Simulation summary

## diamond(100)-(2×1), with one H on each dimer atom, after replacing 11.9 H per nm² by Cl, removal of one surface atom as CCl2(g), 1.01 nm² supercell
HSE06//r²SCAN+rVV10 results
remark: not checked against measurements; an upper bound
energy cost of removal at the easiest site found, with any ligands abstracted from the surface: 5.48 eV

## initially bare TiN(100), after adsorbing 5.6 I per nm², removal of one surface atom as TiI4(g), 0.71 nm² cell
rev-vdW-DF2//r²SCAN+rVV10 results
remark: not checked against measurements; an upper bound
energy cost of removal at the easiest site found, with any ligands abstracted from the surface: 5.54 eV

## 4H-SiC(11-20) with 7.5 HF nm⁻² adsorbed on the initially clean surface, removal of one surface atom as SiF(g), 1.07 nm² supercell
RPBE//r²SCAN+rVV10 results
remark: not checked against measurements; an upper bound
energy cost of removal at the easiest site found, with any ligands abstracted from the surface: 7.77 eV

## initially bare amorphous Al2O3 slab with 5.4 O/nm² removed and 2 Br added in place of each, removal of one surface atom as AlBr3(g), 1.11 nm² supercell
rev-vdW-DF2//r²SCAN+rVV10 results
remark: not checked against measurements; a rebuilt layer, which a real surface needn't reach; an upper bound; one patch of a glass that a learned potential made; the slab may be too thin
energy cost of removal at the easiest site found, with any ligands abstracted from the surface: 1.11 eV

## initially clean ZrN(100) with 9.5 nm⁻² of N replaced, each by 2 O, removal of one surface atom as NO(g), 0.84 nm² supercell
r²SCAN+rVV10 results
remark: not checked against measurements; a rebuilt layer, which a real surface needn't reach; an upper bound; the slab may be too thin
energy cost of removal at the easiest site found, with any ligands abstracted from the surface: 11.72 eV

## initially bare GaAs(110) surface at HBr coverage of 2.2 nm⁻², removal of one surface atom as AsBr3(g), 1.35 nm² supercell
r²SCAN+rVV10 results
remark: not checked against measurements; an upper bound
energy cost of removal at the easiest site found, with any ligands abstracted from the surface: 6.34 eV

## GaN(0001), with OH on three in four of the top Ga atoms and H2O on the rest, after adsorbing 1.0 HF per nm², removal of one surface atom as NH3(g), 1.05 nm² cell
HSE06//r²SCAN+rVV10 results
remark: not checked against measurements; a rebuilt layer, which a real surface needn't reach; an upper bound; the polar slab has an unscreened field; the starting surface has a lower form
energy cost of removal at the easiest site found, with any ligands abstracted from the surface: 0.99 eV

## F-exchanged Ge(100)-(2×1):Cl (one Cl per dimer atom) with 6.3 Cl per nm² converted to F, removal of one surface atom as GeF2(g), 1.28 nm² supercell
rev-vdW-DF2//r²SCAN+rVV10 results
remark: not checked against measurements; an upper bound
energy cost of removal at the easiest site found, with any ligands abstracted from the surface: 1.84 eV

## F-exchanged Si(100)-(2×1):Br (one Br per dimer atom) with 6.8 Br per nm² converted to F, removal of one surface atom as SiF4(g), 1.18 nm² supercell
RPBE//r²SCAN+rVV10 results
remark: not checked against measurements; an upper bound
energy cost of removal at the easiest site found, with any ligands abstracted from the surface: 3.32 eV

## O-adsorbed InP(110) (θ = 2.0 O/nm², initially adsorbate-free surface), removal of one surface atom as PO(g), 1.47 nm² supercell
RPBE//r²SCAN+rVV10 results
remark: not checked against measurements; a rebuilt layer, which a real surface needn't reach; an upper bound
energy cost of removal at the easiest site found, with any ligands abstracted from the surface: 4.14 eV

## AlN(0001) (0.75 ML OH and 0.25 ML H2O filling the Al top sites) + 4.0 HCl adsorbed per nm², removal of one surface atom as AlCl3(g), 1.00 nm² supercell
HSE06//r²SCAN+rVV10 results
remark: not checked against measurements; a rebuilt layer, which a real surface needn't reach; an upper bound; the polar slab has an unscreened field; the starting surface has a lower form
energy cost of removal at the easiest site found, with any ligands abstracted from the surface: 3.12 eV

## W(110), with half a layer of O in threefold hollows (2×1), after adsorbing 7.1 F per nm², removal of one surface atom as WOF4(g), 1.13 nm² cell
rev-vdW-DF2//r²SCAN+rVV10 results
remark: not checked against measurements; a rebuilt layer, which a real surface needn't reach; an upper bound
energy cost of removal at the easiest site found, with any ligands abstracted from the surface: 4.31 eV